{"compound": "K3W4O12", "space_group": "P4/mmm", "method": "DFT-r2SCAN", "average volume per atom [A^3/atom]": 12.4}
{"compound": "Sr2HgPb", "space_group": "Fm-3m", "method": "DFT-r2SCAN", "computed minimum vertical gap between the valence and conduction bands [eV]": 0.39}
{"compound": "ScFeSi", "space_group": "Pnma", "method": "DFT-r2SCAN", "magnetic moment [μ_B/atom]": 0.00}
{"compound": "cubic PdPbSn", "space_group": "F-43m, no. 216", "method": "DFT-r2SCAN", "enthalpy of formation [eV/atom]": -0.24}